## BH2N(C(CH3)(NCH3))(CH3) adsorbed on Ir(111)
rev-vdW-DF2 results
remark: a bond is so stretched that an adsorbate may be little more than its pieces; some starts fell apart, so it may be short-lived
longest N-C bond length in the adsorbate: 1.52 angstrom
r(C–C) within the adsorbate: 1.52 angstrom

## BCC Mo(110) to CsCl-type NiAl(110) contact, listed from the bottom up, matched at 6:4 surface cells, strained by up to 2.5%, each crystal's close-packed rows turned from the last one's by 16°
LAK + Landauer transport results
remark: the same calculation in r2SCAN missed its lab check on sharp joins of pure metals; an idealized interface
RA product: 1.75 fΩ m²
⟨R⟩ for electrons impinging from the bottom Mo lead: 65.6 %
mean electron reflection probability, upper NiAl side: 64.7 %
Landauer conductance divided by cross-sectional area: 0.3721 ×10¹⁵ S/m²

## the reaction CH2C* → CHC* + H* on Si-terminated NbSi2(10-12)
harmonic transition-state theory on rev-vdW-DF2 results
remark: this method missed its lab check on barriers
log10(kf/s⁻¹) at 200 °C: 6.3
log10(kf/s⁻¹) at 300 °C: 7.4
log10(kf/s⁻¹) at 400 °C: 8.2
log10 of the site-normalized backward rate constant in s⁻¹ at unit coverages, 300 °C: 5.6

## amorphous In-Ga-Zn oxide (In:Ga:Zn = 1:1:2), O atom (bonded to 2 In and 2 Zn at 1.99 to 2.09 Å), defect-free, quenched sample 2
HSE06 on r2SCAN geometries results
remark: such values missed their lab check; a learned potential made the glass; the sign means little, as η is near 1
¹⁷O quadrupolar coupling constant C_Q: -2.26 MHz

## Ca1 F2 (space group No. 225), W(Ca) defect, with the pure elements as reservoirs
HSE06 hybrid DFT results
remark: a hybrid suits this metal reservoir poorly; not checked against measurements
midgap formation energy: 6.44 eV
q minimizing the formation energy E_f(q) at EF = Eg/2 above the VBM: 2 e
formation energy at the VBM for charge state +4: -7.96 eV
formation energy at the VBM for charge state +3: -6.26 eV
formation energy at the VBM for charge state +2: -3.00 eV
formation energy at the VBM for charge state +1: 2.76 eV

## single gas-phase pair of neutral Si and Se atoms, lowest electronic state found, relative to the separate atoms
scalar-relativistic r2SCAN results
remark: not checked against measurements
pair potential V(r) at r = 1.1 Å: 53.48 eV
pair potential V(r) at r = 1.2 Å: 34.12 eV
pair potential V(r) at r = 1.3 Å: 20.42 eV
pair potential V(r) at r = 1.4 Å: 10.85 eV
pair potential V(r) at r = 1.5 Å: 4.347 eV
pair potential V(r) at r = 1.6 Å: 0.055 eV

## Al1 As1, O(As) defect, charge +1, O relaxed off the site, no free-carrier scattering, 1e20 defects/cm³, 300 K, relaxation-time approximation
r2SCAN + T-matrix and Boltzmann transport results
remark: this method missed its lab check on dopants that give free carriers; the defect's scattering is probably a little low
frequency up to which the spectral thermal conductivity integrates to 50% of κ_lat: 1.5 THz
MFP at the 50% point of the phonon thermal conductivity accumulation function: 360 nm

## Br3 Ga1 La3 (space group No. 221), r2SCAN structure
r2SCAN meta-GGA results
remark: without dispersion, so weakly bound layers or chains may lie too far apart
average Fermi velocity: 5.50 ×10⁵ m/s